Calculated properties

According to r²SCAN, As substituting for Ge in BaRh2Ge2 in I4/mmm (10% As) has a lattice constant a of 4.162 Å, a lattice constant c of 12.42 Å, a mean distance from the doped site to its 4 nearest neighbours of 2.424 Å and a change in volume per atom of 0.594 %.